Compound	Symmetry	Case	Method	Remark	Result
InGaZnO4	P2/m	Al on Ga's site next to interstitial O, with its cations ordered, net spin 1 μB at charge -1 and 0 μB at charge -2, in a metastable form at charge -2	DD-r2SCAN + one-dimensional multiphonon theory with HSE06 coupling	one charge is never the lowest (negative U); the pair isn't bound at some charges; one vibration describes it poorly; from an extrapolated curve; other routes probably dominate; such values missed their lab check badly, and real capture can be far faster	direct multiphonon hole capture cross-section at 300 K, charge state -2 1.1e-22 cm²
monoclinic zirconium oxide	-	Au replacing Zr, spin magnetic moments of 0 and 1 μB in charge states -1 and -2, respectively	r2SCAN + one-dimensional multiphonon theory with HSE06 coupling	from an extrapolated curve; depends on where the coupling is taken; such values missed their lab check badly, and real capture can be far faster	electron trapping cross-section at 300 K, direct multiphonon mechanism, trap charge -1 before capture 2.4e-18 cm²
cubic gallium antimonide	-	O replacing Sb, net spin moment: 1 μB for charge 0, 0 μB for charge -1, metastable defect configuration for charge -1	HSE06 + one-dimensional multiphonon theory	one charge is never the lowest (negative U); from an extrapolated curve; such values missed their lab check badly, and real capture can be far faster	direct multiphonon hole capture cross-section at 300 K, charge state -1 1.3e-14 cm²; direct multiphonon hole capture cross-section at 150 K, charge state -1 1.5e-14 cm²; direct multiphonon hole capture cross-section at 450 K, charge state -1 1e-14 cm²; C$_p$ (300 K, direct multiphonon capture, defect charge q = -1 before capture) 2.3e-07 cm³/s; thermal activation energy of σ$_p$ near 300 K, hole capture by the defect in charge state -1 -0.01 eV
4H-SiC	P63mc	P on C's site next to interstitial H, on the quasi-cubic site of C, net spin 0 μB at charge +2 and 1 μB at charge +1, in a metastable form at charge +1	r2SCAN + one-dimensional multiphonon theory with HSE06 coupling	one charge is never the lowest (negative U); it has rearranged away from the named sites; the pair isn't bound at some charges; from an extrapolated curve; near or past the s-wave limit, so it only shows fast capture; such values missed their lab check badly, and real capture can be far faster	electron trapping cross-section at 300 K, direct multiphonon mechanism, trap charge +2 before capture 1.4e-12 cm²
β-silicon nitride	-	Ti replacing Si neighboring H in an interstitial position, net spin moment: 1 μB for charge -2, 0 μB for charge -3, metastable defect configuration for charge -2	DD-r2SCAN + one-dimensional multiphonon theory with HSE06 coupling	a lower electronic state was found; the pair isn't bound at some charges; the repulsion is overstated; such values missed their lab check badly, and real capture can be far faster	electron trapping cross-section at 300 K, direct multiphonon mechanism, trap charge -2 before capture 2e-20 cm²
diamond (carbon)	-	Sn substitutional neighboring H in an interstitial position, spin magnetic moments of 1 and 0 μB in charge states 0 and -1, respectively	r2SCAN + one-dimensional multiphonon theory with HSE06 coupling	the pair isn't bound at some charges; from an extrapolated curve; other routes probably dominate; such values missed their lab check badly, and real capture can be far faster	electron trapping cross-section at 300 K, direct multiphonon mechanism, trap charge 0 before capture 1.9e-19 cm²
wurtzite aluminum nitride	#186	Ca replacing Al neighboring a vacant N site, spin magnetic moments of 1 and 0 μB in charge states -1 and -2, respectively	r2SCAN + one-dimensional multiphonon theory with HSE06 coupling	a lower electronic state was found; depends on where the coupling is taken; such values missed their lab check badly, and real capture can be far faster	electron trapping cross-section at 300 K, direct multiphonon mechanism, trap charge -1 before capture 9.3e-21 cm²
wurtzite gallium(III) nitride	#186	Mg replacing Ga neighboring a vacant Ga site, spin magnetic moments of 1 and 0 μB in charge states +1 and 0, respectively	r2SCAN + one-dimensional multiphonon theory with HSE06 coupling	the spin is unsure; other routes probably dominate; depends on where the coupling is taken; such values missed their lab check badly, and real capture can be far faster	electron trapping cross-section at 300 K, direct multiphonon mechanism, trap charge +1 before capture 8.1e-24 cm²
ferroelectric orthorhombic hafnium dioxide	-	N replacing O, O site in a shell of 3 Hf, mean radius 2.10 Å, charge states 0 and -1 with net moments of 1 μB and 0 μB respectively, the -1 state being metastable	HISS + one-dimensional multiphonon theory with HSE06 coupling	other routes probably dominate; such values missed their lab check badly, and real capture can be far faster	direct multiphonon hole capture cross-section at 300 K, charge state -1 2.1e-19 cm²
tetragonal rutile stannic oxide	-	Rh replacing Sn, spin magnetic moments of 2 and 1 μB in charge states +1 and 0, respectively	DD-r2SCAN + one-dimensional multiphonon theory with HSE06 coupling	other routes probably dominate; depends on where the coupling is taken; such values missed their lab check badly, and real capture can be far faster	direct multiphonon hole capture cross-section at 300 K, charge state 0 1.3e-21 cm²
diamond cubic silicon	#227	Sb substitutional neighboring a native Si interstitial, spin magnetic moments of 1 and 0 μB in charge states +2 and +1, respectively	HSE06 + one-dimensional multiphonon theory	it has rearranged away from the named sites; the pair isn't bound at some charges; from an extrapolated curve; other routes probably dominate; such values missed their lab check badly, and real capture can be far faster	direct multiphonon hole capture cross-section at 300 K, charge state +1 2e-18 cm²; direct multiphonon hole capture cross-section at 150 K, charge state +1 8.5e-19 cm²; direct multiphonon hole capture cross-section at 450 K, charge state +1 2.5e-18 cm²; C$_p$ (300 K, direct multiphonon capture, defect charge q = +1 before capture) 3e-11 cm³/s; thermal activation energy of σ$_p$ near 300 K, hole capture by the defect in charge state +1 0.02 eV
HZO	#7	Si replacing Hf, spin magnetic moments of 1 and 0 μB in charge states -1 and -2, respectively	DD-r2SCAN + one-dimensional multiphonon theory with HSE06 coupling	a lower electronic state was found; such values missed their lab check badly, and real capture can be far faster	electron trapping cross-section at 300 K, direct multiphonon mechanism, trap charge -1 before capture 9e-17 cm²